DFT results

Q: What does HSE give for KInTe2 in I4/mcm, #140?
A: The calculated minimum direct band gap is 2.07 eV, the bandgap calculated with spin–orbit coupling (SOC) is 1.64 eV, the mass density is 4.79 g/cm³ and the energy above the convex hull of competing phases is -64 meV per atom.

Q: What does HSE give for Cu2ZnSiTe2Se2 in C2?
A: The calculated minimum direct band gap is 1.49 eV and the bandgap calculated with spin–orbit coupling (SOC) is 1.32 eV.

Q: What does HSE give for wurtzite-kesterite Cu2ZnSnS4?
A: The calculated minimum direct band gap is 1.36 eV and the bandgap calculated with spin–orbit coupling (SOC) is 1.36 eV.

Task: estimate the HSE result for TlCuZrS3 in Cmcm, #63.
Answer: calculated minimum direct band gap 1.57 eV and bandgap calculated with spin–orbit coupling (SOC) 1.54 eV